First-principles data

- InBNAs(11-20) surface (space group No. 160), 6.9 Å film: GGA-PBEsol mean NN distance 1.774 Å, distance between the top and bottom atomic planes of the slab 5.552 Å, minimum nearest-neighbour distance 1.391 Å
- ordered Sb2S1.5Se0.5Te (space group No. 6), sheet, 3 layers: PBE+D3(BJ) mean NN distance 2.782 Å, thickness d from the bottommost to the topmost atom 25.97 Å, mean interlayer distance 9.498 Å
- CsRb3H4 (space group Pm-3m): optB88-vdW Debye temperature (elastic) 193.3 K
- BaAl4(100) surface (space group No. 139), 11.4 Å film: r²SCAN (remark: doubtful: it includes the strain energy of another functional's geometry) γ_surf 0.8 J/m^2
- PrScAgZn (space group No. 99): GGA-PBEsol lattice constant a 3.329 Å, c-axis length 7.498 Å, density 7.178 g cm⁻³, mean NN distance 2.914 Å, minimum nearest-neighbour distance 2.827 Å
- 4H-zinc sulfide, In on the Zn site (In_Zn) (site 1 of 2), 1 in 16: r²SCAN lattice constant a 3.834 Å, c-axis length 12.66 Å, average nearest-neighbor distance at the 4-coordinate dopant site 2.593 Å, volume change per atom 2.876 %
- CoNiSi4 (space group P4/mmm), under -2% of biaxial strain in the (001) plane: r²SCAN density of electronic states g(E) within roughly 0.4 eV on either side of the Fermi level 0.172 states/eV per atom
- Hf2ZrC3 (space group No. 12): r²SCAN density of electronic states g(E) within roughly 0.4 eV on either side of the Fermi level 0.130 states/eV per atom
- ordered Hf0.75Ti0.25C(110) surface (space group No. 123), 9.1 Å film: PET-MAD-S 1.6 (machine-learned potential) γ_surf 1.8 J/m^2
- lanthanum monoxide (LaO) (space group No. 225), (110) face, 10.8 Å film: GGA-PBEsol mean NN distance 2.467 Å, distance between the top and bottom atomic planes of the slab 8.948 Å, minimum nearest-neighbour distance 2.399 Å
- ordered Hf0.75Zr0.25N (space group No. 139), C on the N site (C_N) (next to 5 Hf and 1 Zr), 25% C: r²SCAN density of electronic states g(E) within roughly 0.4 eV on either side of the Fermi level 0.251 states/eV per atom
- Cu3Al (space group Pmmn), (100) surface, 6.3 Å film: PET-OMat-S (machine-learned potential) γ_surf 1.4 J/m^2